DFT results

We ran HSE06 ΔSCF on an As atom (bonded to 2 Ga at 2.44 to 2.48 Å and 2 In at 2.60 to 2.64 Å; 2.1 Å into the In0.5Ga0.5As from the interface) in a stack of Al2O3 on cation-terminated In0.5Ga0.5As(001) (remark: atoms' shifts narrowly missed their lab check; one small model of the interface; the alloy is an ordered stand-in) and found that its As 3d XPS peak shift toward higher binding energy from the average position inside the In₀.₅Ga₀.₅As is -0.28 eV. When the reaction O(surface) + Br2(g) → 2 Br(surface) + 1/2 O2(g) on Br-substituted α-Al₂O₃(0001) (initially bare, 5.1 O replaced per nm², 2 Br per replaced O) (in-plane supercell area: 1.37 nm2) is calculated with rev-vdW-DF2//r²SCAN+rVV10 (remark: not checked against measurements; a rebuilt layer, which a real surface needn't reach), the mean reaction energy between zero coverage and this coverage is 0.83 eV. When gaseous [(NbCl5)2]⁺ (doublet, cation of: niobium pentachloride dimer) is calculated with ωB97X-D3(BJ), the E_ZPE is 0.422 eV. When the scission of the Si-N bond of Si(NH₂)₃-NH₂ (a Si3N4 model cluster) by H₂PO₄⁻ in aqueous solution (3 additional explicit water molecules, 1 M etchant, associative mechanism) is calculated with ωB97M-V/SMD//B3LYP-D4 (remark: this method missed its lab check; the change with temperature is unreliable; ωB97M-V's Si-N barriers are far below those from measured etch rates), the activation free energy at 80 °C (largest rise from the reactants or any earlier minimum) is 41.6 kJ mol⁻¹, the decadic logarithm of the Eyring–Polanyi rate per bond in s⁻¹ at 80 °C with etchant at 1 mol dm⁻³ is 6.7, the activation free energy at 160 °C (largest rise from the reactants or any earlier minimum) is 56.9 kJ mol⁻¹ and the decadic logarithm of the Eyring–Polanyi rate per bond in s⁻¹ at 160 °C with etchant at 1 mol dm⁻³ is 6.1. When Ni₂Ga₃ (P-3m1, trigonal) is calculated with r2SCAN (remark: not checked against measurements), the G/A (ballistic) across (0001) is 0.463 ×10¹⁵ S/m², the G/A (ballistic) across (10-10) is 0.608 ×10¹⁵ S/m², the G/A (ballistic) across (11-20) is 0.597 ×10¹⁵ S/m², the G/A (ballistic) across (10-11) is 0.577 ×10¹⁵ S/m² and the mean ballistic G/A, averaged over all planes is 0.564 ×10¹⁵ S/m². We ran r²SCAN+rVV10 on a C atom (in C6H15O3Si; bonded to 2 H, O and C; C-O 1.44 Å, C-C 1.51 Å; one of 2 alike) of the adsorbed product of the step O-H* + Si(OEt)4 → O-Si(OEt)3* + EtOH on amorphous InGaZnO₄ surface at a coverage of 6.9 OH per nm² (θ = 0.86 nm⁻²) (remark: one small patch, and a learned potential made the glass; the surface is metastable, as it has a lower form; the product may have lower forms) and found that its bond length d(C-H) is 1.09 Å and its vertical distance above the highest heavy atom of the adsorbate-free surface is 2.6 Å. We ran transition-state theory on rev-vdW-DF2//r²SCAN+rVV10 on the reaction H* + H* → H2(g) (recombinative desorption) at neighbouring atoms of two dimers in one row (Ge-H and Ge-H) on H-covered Si(001)-2×1, with its top two layers of Ge (2.36 nm² simulation cell) (remark: r2SCAN+rVV10 missed its lab check on barriers) and found that its log k (base 10, s⁻¹), 400 °C is 4.7, its log k (base 10, s⁻¹), 600 °C is 7.0, its log k (base 10, s⁻¹), 800 °C is 8.5 and its log k (base 10, s⁻¹), 1000 °C is 9.5. When Fe adatom on free-standing graphene with a F-passivated six-atom pore (one ring missing), one F on each of the 6 rim atoms is calculated with RPBE on r²SCAN+rVV10 geometries (remark: the same calculation in r2SCAN+rVV10 missed its lab check), the transition-state energy for penetration relative to the free atom is 0.41 eV and the transition-state energy for passing through the sheet, relative to an adatom on the pristine sheet is 0.39 eV. We ran r²SCAN+rVV10//rev-vdW-DF2 on the reaction chain-C6* → CCCCC* + C* on Al-terminated Al3Ti(110) (chain-C6: a chain of bare carbon atoms) (remark: the same calculation in rev-vdW-DF2 missed its lab check; the barrier may be too low, as DFT didn't follow the whole path) and found that its forward activation barrier from the adsorbed reactant is 1.43 eV. When the reaction [C2H3O2]* + MoF6 → F* + [C2H3O2]MoF5* at a full inhibitor layer of acetic acid (bound by AcOH → C2H3O2* + ½ H2; 5.6 per nm²) on bare TiN(100) slab (in-plane cell area 1.78 nm², pressure of the gas 10 Pa) is calculated with transition-state theory on rev-vdW-DF2//r²SCAN+rVV10 (remark: not checked against measurements; each molecule is taken to wait as the bound ion; from a constrained structure, not a true saddle; its electronic state is in doubt; the adsorbed precursor is ionized, so this holds only at about one per cell; the product can fall back, so it assumes a further step that takes 1 s; with estimated vibrations), the lg(r_net / s⁻¹) per site, competing pathways excluded, T = 250 °C is -3.9, the lg(r_net / s⁻¹) per site, competing pathways excluded, T = 400 °C is -5.1 and the lg(r_net / s⁻¹) per site, competing pathways excluded, T = 550 °C is -6.5. We ran HSE06 on a Lu_Hf center in monoclinic HfO₂ (P2₁/c, monoclinic) (total magnetic moment 2 μB for q = +1 and 1 μB for q = 0) (remark: the same atoms are lower as another defect; the host also self-traps holes; from an extrapolated curve; such barriers missed their lab check, and real ones can be far lower) and found that its classical hole capture barrier at charge 0 from the configuration coordinate diagram is 0.13 eV and its non-radiative hole-capture barrier by Marcus theory, starting from charge state 0 is 0.13 eV. When an OH adsorbate layer on Si-terminated IrSi(011), indexed with b < a < c (periodic surface cell of 1.57 square nanometres) is calculated with optB88-vdW//rev-vdW-DF2 (remark: not checked against measurements; the surface itself rearranges; at best metastable in rev-vdW-DF2; lies above a mixture of thinner and denser layers in rev-vdW-DF2; may be far too high, as forms that rebuild the surface were set aside), the mean energy of formation per adsorbate from H₂O(g) and H₂(g) at 7.6 per nm² is -0.97 eV.